Calculated properties

| Formula | Space group | Functional | Elastic shear modulus [GPa] | Elastic modulus [GPa] | measured |
|---|---|---|---|---|---|
| LaCoGeN | P4/nmm | r2SCAN | 73 | 187 | - |
| AgAsO$_4$ | C2/c | r2SCAN+U | 17 | 44 | - |
| PrY$_3$S$_6$ | P2$_1$/m | r2SCAN+rVV10 | 37 | 95 | - |
| Li$_2$EuSiS$_4$ | I-42m | r2SCAN | 28 | 70 | - |
| Mg3Hg2Se5 | C2 | r2SCAN+rVV10 | 15 | 41 | - |
| V$_2$SnC MAX phase | P6$_3$/mmc | PBEsol | 79 | 201 | - |
| Zr$_3$Ni$_4$Ge$_4$ | Immm | r2SCAN | 96 | 242 | - |
| orthorhombic lanthanum dititanate | Cmc2$_1$ | r2SCAN+rVV10 | 76 | 196 | - |
| barium hydroxide | P2$_1$/c | r2SCAN+rVV10 | 23 | 60 | - |
| LiCd$_7$ | Fm-3m | r2SCAN | 8 | 22 | - |
| Li$_2$Cu$_7$Zn$_3$ | Fmmm | r2SCAN | 45 | 118 | - |
| Sc$_2$GaAs | Cmcm | r2SCAN | 53 | 132 | - |
| ferroelectric LiTaO3 | R3c | r2SCAN | 93 | 226 | shear modulus 92.02 GPa (trigonal, 298 K, Hill average of single-crystal elastic constants), Young's modulus 200 GPa (approximate value) |
| HfSBr | Pmmn | r2SCAN+rVV10 | 30 | 72 | - |
| YRu$_2$SiC | Cmcm | r2SCAN | 84 | 220 | - |
| chalcopyrite silver aluminum selenide | - | r2SCAN+rVV10 | 16 | 44 | - |